crystal & space group & theory & calculated smallest direct gap [eV] \\
\hline
BiLa₂SbO₄Te₂ & Amm2 & HSE12 & 2.003 \\